Ti<sub>3</sub>Si<sub>2</sub> [P4/mbm, No. 127]; rSCAN; N(E) within ~0.4 eV of E<sub>F</sub>: 0.749 states/eV per atom
Nb<sub>6</sub>C<sub>5</sub>N [P-31m, No. 162]; r2SCAN meta-GGA; N(E) within ~0.4 eV of E<sub>F</sub>: 0.405 states/eV per atom
GaCo<sub>2</sub>Nb<sub>2</sub>Sb [I-42d, No. 122]; HSE06 hybrid DFT; heat of formation: -0.32 eV per atom
AuNiPd<sub>2</sub> [P4/mmm, No. 123], Ag<sub>Au</sub> center, 25% Ag; r²SCAN-L; N(E) within ~0.4 eV of E<sub>F</sub>: 0.890 states/eV per atom; spin polarization near the Fermi level: -58.72 %; total magnetic moment per cell: 5.722 μ_B; maximum spin magnetic moment on a single atom: 0.956 μ_B
SrPtCuAs2 [P4/nmm], neutral Cu vacancy, 30-atom cell, from the pure elements; r²SCAN+SOC (remark: doubtful: it includes the strain energy of another functional's geometry); defect formation enthalpy ΔH<sub>f</sub>: 0.30 eV
Al<sub>2</sub>PdPtBa(110) surface [Cmme, No. 67], 8.9 Å film; v2-sregTM; theoretical VBM–CBM gap: 0.00 eV
Ir<sub>3</sub>TiHfSc<sub>2</sub> [Cm, No. 8]; DFT (PBEsol); N(E) within ~0.4 eV of E<sub>F</sub>: 0.460 states/eV per atom; mixing enthalpy with respect to R-3m Sc<sub>2</sub>Hf<sub>2</sub>Ir<sub>3</sub> and R-3m Sc<sub>2</sub>Ti<sub>2</sub>Ir<sub>3</sub>: 15.48 meV/atom
SnSi<sub>4</sub>C [Cm, No. 8], V<sub>Sn</sub><sup>0</sup> center (next to 4 Si), 36-atom cell; MS2; N(E) within ~0.4 eV of E<sub>F</sub>: 0.208 states/eV per atom
Al<sub>3</sub>InP<sub>2</sub>As<sub>2</sub>(11-20) surface [R3m, No. 160], 4.0 Å film; rev-vdW-DF2; electron affinity (EA): 3.67 eV
MnFrBr<sub>3</sub>(10-10) surface [P6<sub>3</sub>/mmc, No. 194], 13.2 Å film; DFT (PBEsol) (remark: not the ground state); electron affinity (EA): 3.39 eV
Sr3CaHf4Sb8 [R-3m]; SCAN+rVV10 (remark: doubtful: it includes the strain energy of another functional's geometry); heat of formation: -0.79 eV per atom
Al<sub>2</sub>PtRu [P4/mmm, No. 123], V<sub>Al</sub><sup>0</sup> center, 32-atom cell; DFT (PBEsol); N(E) within ~0.4 eV of E<sub>F</sub>: 0.199 states/eV per atom
Zn<sub>2</sub>CdS<sub>3</sub>(11-20) surface [R3m, No. 160], 7.8 Å film; HSE06 hybrid DFT; electron affinity (EA): 3.50 eV
α-NiS [P6<sub>3</sub>/mmc, No. 194]; r2SCAN meta-GGA; lattice constant a: 3.413 Å; length of lattice vector c: 5.212 Å; D<sub>calc</sub>: 5.733 g/cm3; mean nearest-neighbor separation: 2.362 Å; shortest interatomic distance d<sub>min</sub>: 2.362 Å; vs observed: a = 9.616 Å (hexagonal), density 5.5 g/cm³ (NiAs type)
Al<sub>7</sub>P<sub>3</sub>As<sub>4</sub> [R3m, No. 160], V<sub>P</sub><sup>0</sup> center (site 1 of 3), 56-atom cell, from the pure elements; HSE06 hybrid DFT (remark: doubtful: it includes the strain energy of another functional's geometry); defect formation enthalpy ΔH<sub>f</sub>: 4.38 eV
rock-salt GaTe [Fm-3m], Al substituting for Ga, 1 in 27; HSE06 hybrid DFT (remark: doubtful); ΔE<sub>sub</sub>: -0.47 eV